| Formula | Space group | Theory | Result |
|---|---|---|---|
| In5Se6 | C2/m, monoclinic | r2SCAN+rVV10 | net magnetic moment μ 0.00 μ_B/atom |
| alpha-NaO2V | - | r2SCAN | calculated band gap 0.49 eV |
| IrMnO4 | Cmmm, orthorhombic | r2SCAN | V/N 10.1 A^3/atom |
| LiCu2AsS4 | I-42m | r2SCAN with spin-orbit coupling | Rashba character of the spin texture around the conduction band minimum in r²SCAN 0.00 %; valence-band-edge valley splitting calculated with r²SCAN 0.000 meV |